{"compound": "tetragonal intermetallic Ti₇Pb", "space_group": "I4/mmm, no. 139", "method": "r²SCAN", "density of states N(E) averaged over approximately EF ± 0.2 eV [states/eV per atom]": 1.174}
{"compound": "Na6CdSn2", "space_group": "C2/m", "system": "at 6 GPa", "method": "r²SCAN", "density of states N(E) averaged over approximately EF ± 0.2 eV [states/eV per atom]": 0.113}
{"compound": "Mn4Ir2Co", "space_group": "R-3m", "system": "on the lattice of Ti4Ir2Co", "method": "PBEsol", "density of states N(E) averaged over approximately EF ± 0.2 eV [states/eV per atom]": 1.249, "spin polarization near EF [%]": 52.20, "largest single-site spin moment (m_max) [μB]": 3.501}
{"compound": "rutile IrO₂", "system": "+2.25% shear strain between [100] and [001]", "method": "vdW-DF-C09", "density of states N(E) averaged over approximately EF ± 0.2 eV [states/eV per atom]": 0.471, "energy relative to the unstrained structure [meV/atom]": 1.846, "τ [GPa]": 2.464}
{"compound": "CaAu5Pb2", "space_group": "Immm", "method": "revTPSS", "density of states N(E) averaged over approximately EF ± 0.2 eV [states/eV per atom]": 0.324}
{"compound": "tetragonal intermetallic Co₂PdPt₄", "space_group": "I4mm, no. 107", "system": "on the lattice of Co2PdNi4", "method": "r²SCAN", "density of states N(E) averaged over approximately EF ± 0.2 eV [states/eV per atom]": 0.806, "spin polarization near EF [%]": -17.22, "largest single-site spin moment (m_max) [μB]": 1.859}
{"compound": "tetragonal intermetallic W₂NbAl₅", "space_group": "I4/mmm, no. 139", "system": "on the lattice of Ti2NbAl5", "method": "r²SCAN", "density of states N(E) averaged over approximately EF ± 0.2 eV [states/eV per atom]": 0.535, "arithmetic mean of the Voigt and Reuss shear moduli [GPa]": 65.76, "Young's modulus (Voigt–Reuss–Hill average) [GPa]": 172.4, "elastic stiffness coefficient c11 [GPa]": 195.0, "elastic stiffness coefficient c12 [GPa]": 166.4, "elastic stiffness coefficient c13 [GPa]": 101.6}
{"compound": "tetragonal intermetallic Ti₄CoHg₃", "space_group": "P4/mmm, no. 123", "system": "on the lattice of Ti4CoZn3", "method": "HSE06", "density of states N(E) averaged over approximately EF ± 0.2 eV [states/eV per atom]": 0.761}